First-principles data

Sc4AlN5 (R-3m), -0.5% uniaxial strain along [11-20] by PBE → lattice constant a 3.142 Å, lattice constant c 38.35 Å, density 4.221 g/cm³, mean distance to the nearest neighbour 2.203 Å, shortest distance from Al to its first shell of neighbours 2.129 Å, longest distance from Al to its first shell of neighbours 2.148 Å